Calculations on chalcopyrite NaPN2 in I-42d, #122 (biaxial ε∥ = -1.6%, (001) plane) with GLLB-SC yield an electron effective mass m* of 0.82 m_0. With LDA, we obtain for titanium orthosilicate in Cmmm, #65 an electron effective mass m* of 0.81 m_0. With GGA-PBE, we obtain for TlBr in Cmcm (remark: doubtful) an electron effective mass m* of 0.27 m_0. Measurements on TlBr (cubic, Pm-3m) find an electron mass of 0.5 m_e (polaron). Calculations on Sr2PbZrO6 in Fm-3m, #225 with GGA-PBEsol yield an electron effective mass m* of 0.38 m_0. With GGA-PBE, we obtain for Al2CS in P3m1 an electron effective mass m* of 0.39 m_0. Calculations on GeHfO4 in P63mc, #186 with r²SCAN yield an electron effective mass m* of 0.69 m_0. Calculations on InAlO3 in R32 with LDA yield an electron effective mass m* of 0.27 m_0. Calculations on Al4PAs3 in Pmm2 (+2.25% biaxial strain in the (001) plane) with r2SCAN+D3(BJ) yield an electron effective mass m* of 0.34 m_0. With GGA-PBEsol, we obtain for alpha-aluminum phosphate an electron effective mass m* of 0.51 m_0. With PBE+D3(BJ), we obtain for B4N3P in Imm2, #44 an electron effective mass m* of 0.34 m_0. Calculations on tantalum pentoxide in Pmmn, #59 (-0.75% strain applied along the [001] axis) with revPBE yield an electron effective mass m* of 0.41 m_0. With r²SCAN, we obtain for MgGaAlSe4 in I-4, #82 (pressurized to 2 GPa) an electron effective mass m* of 0.26 m_0.